Simulation summary

[r2SCAN] HfS4Se4Sn3 (R-3m), 2/2 superlattice: volume = 25.3 Å³/atom